rev-vdW-DF2 predicts that an ordered monolayer of the carboxylic acid C5H10O2 (R-COOH → RCOO* + H*, R = butyl, H* on a surface anion) on bare (001) surface of the monoclinic polymorph of HfO2 (remark: not checked against measurements; a small difference, which magnifies errors; at one density or more, includes a rearrangement of the surface) has a grafting energy per additional molecule between grafting densities of 2.53 and 3.79 nm⁻² (negative = favourable) of -2.1 eV.
optB88-vdW on rev-vdW-DF2 geometries predicts that an ordered monolayer of the carboxylic acid C11H5F17O2 (R-COOH → RCOO* + ½ H2, R = 1H,1H,2H,2H-perfluorodecyl) on pristine Cu(111) (remark: not checked against measurements; a small difference, which magnifies errors) has a grafting energy per additional molecule between grafting densities of 2.60 and 3.04 nm⁻² (negative = favourable) of -3.0 eV and a grafting energy per additional molecule between grafting densities of 3.04 and 3.64 nm⁻² (negative = favourable) of -2.3 eV.